DFT results

At the HSE06 level, Ga22 Ge3 Li2 in P1 (mid pair) (remark: doubtful) shows a near-Fermi-level density of states (DOS, window half-width ≈ 0.4 eV) of 0.276 states/eV per atom.
At the MACE-MPA-0 (machine-learned potential) level, BaSi2 in P6/mmm shows a heat of formation of -0.32 eV per atom. As measured, BaSi2 (Pnma) has a formation enthalpy of -36.6 kcal/mol (298 K).
According to PBEsol, a neutral Pt vacancy (site 2 of 4) in Pt4S2Se3Te3 in Pm (24-atom cell) has a near-Fermi-level density of states (DOS, window half-width ≈ 0.4 eV) of 0.355 states/eV per atom.
At the LDA level, the (1 0 0) face of Co1 La1 O1 P1 in P4/nmm (thickness t = 7.8 Å) (remark: doubtful: it includes the strain energy of another functional's geometry) shows a surface energy per unit area of 1.22 J m-2.